Crystal, Space group, System, Method, Remark, Result
Al on Ga's site with added H near the interface of amorphous SiO2 on amorphous InGaZnO4, -, 0.3 Å into the amorphous InGaZnO4 from interface 1, r2SCAN meta-GGA, one site in one model; not checked against measurements, "binding energy with respect to atomic H (positive = exothermic binding) at EF = EV of amorphous InGaZnO₄ 4.71 eV; energy required to remove the H atom to a free atom, with the Fermi level at midgap of amorphous InGaZnO₄ 3.96 eV; binding energy of H relative to a free H atom (positive if bound), Fermi level at the CBM of amorphous InGaZnO₄ 3.20 eV"
"AlN(101̄0) with NH₂ on every surface Al and H on every surface N, one per atom", -, "reaction N-H* + Hf(NEtMe)4 → N-Hf(NEtMe)3* + HNEtMe (first ligand exchange), 0.93 nm² surface cell", transition-state theory on HSE06-D3(BJ)//r2SCAN+rVV10, r2SCAN+rVV10 missed its lab check on barriers; crowded by its periodic images, "log₁₀ of the first-order rate constant for reaction from the adsorbed state, in s⁻¹, at 100 °C 3.5; log₁₀ of the first-order rate constant for reaction from the adsorbed state, in s⁻¹, at 200 °C 5.5; log₁₀ of the first-order rate constant for reaction from the adsorbed state, in s⁻¹, at 300 °C 6.8; log₁₀ of the first-order rate constant for reaction from the adsorbed state, in s⁻¹, at 400 °C 7.7"
cell of 16 MgO formula units in the NaCl structure with 2 Be substituting for Mg, -, "single SQS, (001) film coherently strained to VN, space group P1", r2SCAN+rVV10, not checked against measurements, "elastic strain energy relative to the stress-free state 10.8 meV per formula unit; mean in-plane stress (positive for tension) -5.6 GPa; applied in-plane strain ε∥ (biaxial, tensile > 0) -1.76 %"
Si, -, "boron–vacancy pair (Va_Si–B_Si), total spin moment of 1 μB in the 0 charge state and 2 μB in the -1 charge state", r2SCAN meta-GGA, "the spin is unsure; the carrier changes its orbital on the way; such barriers missed their lab check, and real ones can be far lower", Marcus barrier for electron capture in charge state 0 0.02 eV; Marcus activation energy for hole capture by the defect in charge state -1 0.19 eV
alpha-quartz SiO2, P3221, "S on O's site next to a vacancy of Si, charge +2", r2SCAN meta-GGA, -, q_Bader(O) for one atom 4.7 Å from the defect center -1.61 e; q_Bader(O) for one atom 5.5 Å from the defect center -1.61 e; Si Bader charge averaged over 2 atoms located 5.7 Å from the center of the defect 3.21 e
Te(NH₂)⁺ formation from gas-phase TeBr(NH₂) (e⁻ + TeBr(NH₂) → Te(NH₂)⁺ + Br + 2e⁻), -, -, B2GP-PLYP-D3(BJ)//ωB97X-D3(BJ), not checked against measurements; a ground state's spin is unsure, 0 K thermochemical threshold energy 10.33 eV
the gas-phase dissociative electron attachment e⁻ + GaF(NH2) → Ga(NH2) + F⁻, -, -, CCSD(T)//ωB97X-D3(BJ), not checked against measurements, 0 K thermochemical threshold energy 0.15 eV
β-Si₃N₄, -, "aluminum atom occupying a silicon lattice site, charge -1, atom: N with 2 Si at 1.69 Å and 1 Al at 1.83 Å, 1.8 Å from the defect", HSE06 ΔSCF on r2SCAN geometries, such values missed their lab check, N 1s BE shift referenced to the same crystallographic site in the pristine host -1.39 eV; ΔEB(N 1s) relative to the perfect-crystal N site average -1.29 eV
"H loss from CH₃O* to give HCHO* and H* on Si-terminated C49-TiSi₂(021) (a axis shortest, b axis longest)", -, -, harmonic transition-state theory on rev-vdW-DF2, this method missed its lab check on barriers, "200 °C forward rate constant, log10(k/s⁻¹) -4.3; 300 °C forward rate constant, log10(k/s⁻¹) -1.5; 400 °C forward rate constant, log10(k/s⁻¹) 0.5"
neutral loss of NH₂ on electron ionization of gaseous SnH(NH₂)₃ (products: SnH(NH₂)₂⁺ + NH₂ + 2 e⁻), -, -, PBE0-D3(BJ)//ωB97X-D3(BJ), not checked against measurements, 0 K thermochemical threshold energy 9.65 eV
GaN, -, "fluorine-vacancy pair (Fᵢ–Va_Ga), charge +1, spin 3/2, about C3v symmetry, nucleus: Ga with 4 N at 1.94 to 1.96 Å, 4.71 Å from the atom with the most spin, mean of 6 alike", HSE06 hybrid DFT, a state with opposed spins is lower; the ground state is unsure; the isotropic part lacks core polarization, smallest-magnitude principal value of the ⁶⁹Ga hyperfine tensor 1.14 MHz; ⁶⁹Ga A-tensor eigenvalue of intermediate magnitude 1.19 MHz; ⁶⁹Ga principal hyperfine coupling constant (largest in magnitude) 3.26 MHz
interstitial H near the interface of monoclinic HfO2(001) on amorphous SiO2, -, "0.6 Å into the monoclinic HfO2 from interface 2, bonded to 1 O at charge +2, bonded to 1 Hf + 1 Si at charge -1", TASK, one site in one model; its depth differs with its charge; the same calculation in HSE06 missed its lab check, "Et − EV (+1/-1, m-HfO₂) 3.52 eV"
gas-phase reaction Si(NMe2)3(OH) → Si(NMe2)3 + OH, -, -, a collision-limit estimate on PBE0-D3(BJ), not checked against measurements, "upper-bound log10 k(p→∞) at 200 °C, with k in s⁻¹ -40.1; upper-bound log10 k(p→∞) at 300 °C, with k in s⁻¹ -29.9; upper-bound log10 k(p→∞) at 400 °C, with k in s⁻¹ -22.7"
interstitially incorporated H close to where the HfO₂/SiO₂ stack meets a strained Si₀.₇₅Ge₀.₂₅(001) layer pseudomorphic to Si, -, "depth 0.5 Å in Si₀.₇₅Ge₀.₂₅ from interface 4 between its lower (001) face and SiO₂, coordinated by 1 Si at q = +1, by 1 Si at q = -1", HISS, one site in one model; the same calculation in HSE06 missed its lab check, (+1/-1) charge transition level above the VBM of Si₀.₇₅Ge₀.₂₅ 0.65 eV
monoclinic HfO2, P21/c, "vacancy of O next to a vacancy of O, charge -3, spin 1/2, on the O site with 4 Hf at a mean 2.20 Å and the O site with 4 Hf at a mean 2.20 Å, about Ci symmetry, nucleus: O with 3 Hf at 2.03 to 2.15 Å, 3.58 Å from the atom with the most spin, mean of 2 alike", HSE06 hybrid DFT, -, ¹⁷O HFC principal value Aii (lowest in magnitude) -2.71 MHz; ¹⁷O A-tensor eigenvalue of intermediate magnitude -2.82 MHz; ¹⁷O principal hyperfine coupling constant (largest in magnitude) -4.93 MHz; core-polarisation term of the isotropic ¹⁷O HFCC 0.37 MHz
Na_W defect in a free-standing 2H-WS₂ monolayer, -, -, dielectric-dependent range-separated hybrid r2SCAN, such values missed their lab check, donor level (1+/0) above Ev 0.53 eV; donor level (1+/0) below Ec 2.40 eV; (+1/0) transition level referenced to vacuum -5.90 eV; acceptor level (0/1−) above Ev 1.47 eV; acceptor level (0/1−) below Ec 1.46 eV; (0/-1) transition level referenced to vacuum -4.96 eV
the gas-phase reaction [Sc(SH)3]2 → 2 Sc(SH)3, -, -, a collision-limit estimate on PBE0-D3(BJ), not checked against measurements, "upper-bound log10 k(p→∞) at 200 °C, with k in s⁻¹ -5.4; upper-bound log10 k(p→∞) at 300 °C, with k in s⁻¹ -0.9; upper-bound log10 k(p→∞) at 400 °C, with k in s⁻¹ 2.3"
amorphous Al₂O₃ film surface with an areal OH density of 7.2/nm², -, "reaction Ru(dmbd)(CO)3 → Ru(dmbd)(CO)2* + CO (Ru(dmbd)(CO)3 = tricarbonyl(2,3-dimethylbutadiene)ruthenium), 1.11 nm² supercell", ωB97M-V//r2SCAN+rVV10, r2SCAN+rVV10 missed its lab check on barriers; one patch of a glass that a learned potential made; the slab has a lower form, activation barrier from the adsorbed state 1.46 eV; saddle-point energy relative to the isolated reactants 0.45 eV
gas-phase reaction BiMe2I → BiMe2 + I, -, -, r2SCAN-D4//PBE0-D3(BJ), not checked against measurements, BDE_298 220.1 kJ/mol
Si (Fd-3m) with Sb on 0.463% of the Si sites (2.3×10²⁰ cm⁻³), -, "periodic array of neutral dopants, at the undoped r2SCAN lattice, no spin-orbit coupling", r2SCAN meta-GGA, the same calculation in HSE06 missed its lab check, "Fermi level relative to the valence band maximum 0.888 eV; m*e,opt 0.312 m₀; unscreened plasma frequency 1.01 eV"
amorphous form of InGaZnO₄, -, "O atom (neighbours Ga at 1.89 Å (which has 5 O), Zn at 1.91 Å (4 O), In at 2.02 Å (5 O)), quenched structure 7, no defects, broadening of 1 eV, energy axis shifted so the ZnO peak matches experiment", r2SCAN with a full core hole, not checked against measurements; a learned potential made the glass, "σ_peak (O K-edge absorption, 1st of 3 peaks) 0.75 Mb; oxygen K-edge photoabsorption cross section at peak 2 of 3 0.95 Mb; O K-edge XAS peak height (absolute cross section, 3rd of 3 peaks) 0.83 Mb"
amidine formation on Rh(111) via Me-amd(ad) + HCOOH(ad) → HMe-amd(ad) + HCOO(ad), -, "HMe-amd: N,N'-dimethylacetamidine, Me-amd: N,N'-dimethylacetamidinate", rev-vdW-DF2, not checked against measurements, "surface reaction energy ΔE, each adsorbate in its own cell -0.57 eV"
amorphous form of Ga₂O₃, -, "O atom (bonded to 3 Ga; to 2 Ga without the defect; 2.49 Å from the defect) at interstitial H (charge -1; as H on metal; nearest metals Ga at 1.6 Å, Ga at 2.3 Å, Ga at 2.6 Å, Ga at 2.7 Å and Ga at 3.1 Å)", LAK on r2SCAN geometries, "such values missed their lab check; a learned potential made the glass; usually not the lowest form at this charge; includes a lasting rearrangement of the glass; the sign means little, as η is near 1", C_Q (e²qQ/h) of ¹⁷O 5.00 MHz
a-Ga-Zn-O (cation ratio Ga:Zn = 5:1), -, "Zn atom (bonded to 5 O at 1.90 to 2.29 Å), quenched structure 2, no defects", r2SCAN with semicore states, such values missed their lab check; a learned potential made the glass, C_Q (e²qQ/h) of ⁶⁷Zn -25.2 MHz